{"formula": "CaCu2GeS4", "sg": "I-42m", "case": "(100) surface, 5.8 Å film", "xc": "HSE", "average nearest-neighbour interatomic distance [Å]": 2.302, "slab thickness between the outermost nuclei [Å]": 5.400, "min. internuclear distance [Å]": 2.212}
{"formula": "(10-10) hexagonal Mg6In2Ga surface", "sg": "P-62m", "case": "20.8 Å film", "xc": "r²SCAN", "average nearest-neighbour interatomic distance [Å]": 2.893, "slab thickness between the outermost nuclei [Å]": 19.06, "min. internuclear distance [Å]": 2.786}
{"formula": "(11-20) hexagonal Co2AgAl surface", "sg": "P-6m2", "case": "5.3 Å film", "xc": "r²SCAN", "average nearest-neighbour interatomic distance [Å]": 2.447, "slab thickness between the outermost nuclei [Å]": 4.323, "min. internuclear distance [Å]": 2.356}
{"formula": "(110) orthorhombic Au8Ag3In2 surface", "sg": "Cmmm", "case": "14.0 Å film", "xc": "GGA-PBEsol", "average nearest-neighbour interatomic distance [Å]": 2.732, "slab thickness between the outermost nuclei [Å]": 12.13, "min. internuclear distance [Å]": 2.668}
{"formula": "HfVSnS6", "sg": "Cm", "case": "sheet, 2 layers", "xc": "r2SCAN+D3(BJ)", "average nearest-neighbour interatomic distance [Å]": 2.445, "vertical distance between the top and bottom atoms [Å]": 8.854, "average interlayer distance d [Å]": 5.825}
{"formula": "(101) tetragonal CoAuSn4 surface", "sg": "P4/mmm", "case": "11.1 Å film", "xc": "r²SCAN", "average nearest-neighbour interatomic distance [Å]": 2.678, "slab thickness between the outermost nuclei [Å]": 9.420, "min. internuclear distance [Å]": 2.555}
{"formula": "(11-20) rhombohedral CsLi2BiBr6 surface", "sg": "R-3", "case": "10.4 Å film", "xc": "HSE", "average nearest-neighbour interatomic distance [Å]": 2.696, "slab thickness between the outermost nuclei [Å]": 9.858, "min. internuclear distance [Å]": 2.438}
{"formula": "RbSb2", "sg": "C2/m", "case": "(110) surface, 4.0 Å film", "xc": "GGA-PBEsol", "average nearest-neighbour interatomic distance [Å]": 3.005, "slab thickness between the outermost nuclei [Å]": 2.892, "min. internuclear distance [Å]": 2.749}
{"formula": "(100) tetragonal Pd2ZnIn2 surface", "sg": "P4/mbm", "case": "10.3 Å film", "xc": "r²SCAN", "average nearest-neighbour interatomic distance [Å]": 2.655, "slab thickness between the outermost nuclei [Å]": 9.180, "min. internuclear distance [Å]": 2.567}
{"formula": "Mg2TaN3", "case": "(100) film, about 10 Å thick ({11-20} on the underlying hexagonal axes), with Cd for the outermost Mg", "xc": "GGA-PBEsol", "average nearest-neighbour interatomic distance [Å]": 1.986, "vertical distance between the top and bottom atoms [Å]": 8.477, "shortest interatomic distance between a substituted site and the remainder of the film [Å]": 2.150}
{"formula": "(001) orthorhombic NbNiSi surface", "sg": "Pnma", "case": "3.5 Å film", "xc": "r²SCAN", "average nearest-neighbour interatomic distance [Å]": 2.351, "slab thickness between the outermost nuclei [Å]": 2.182, "min. internuclear distance [Å]": 2.213}
{"formula": "(110) monoclinic Ag4CuAl3 surface", "sg": "P2/m", "case": "9.8 Å film", "xc": "r²SCAN", "average nearest-neighbour interatomic distance [Å]": 2.656, "slab thickness between the outermost nuclei [Å]": 8.546, "min. internuclear distance [Å]": 2.613}
{"formula": "CmCl3", "sg": "P63/m", "case": "(0001) surface, 4.1 Å film", "xc": "GGA-PBEsol", "average nearest-neighbour interatomic distance [Å]": 2.706, "slab thickness between the outermost nuclei [Å]": 3.046, "min. internuclear distance [Å]": 2.706}
{"formula": "(001) orthorhombic MnFe2 surface", "sg": "Fmmm", "case": "6.0 Å film", "xc": "GGA-PBEsol", "average nearest-neighbour interatomic distance [Å]": 2.371, "slab thickness between the outermost nuclei [Å]": 3.857, "min. internuclear distance [Å]": 2.371}
{"formula": "(100) orthorhombic Sc2Pt5Zn surface", "sg": "Pbam", "case": "13.9 Å film", "xc": "r²SCAN", "average nearest-neighbour interatomic distance [Å]": 2.665, "slab thickness between the outermost nuclei [Å]": 13.27, "min. internuclear distance [Å]": 2.529}
{"formula": "(11-20) trigonal TlNiGaF6 surface", "sg": "P312", "case": "5.2 Å film", "xc": "HSE", "average nearest-neighbour interatomic distance [Å]": 1.910, "slab thickness between the outermost nuclei [Å]": 4.555, "min. internuclear distance [Å]": 1.773}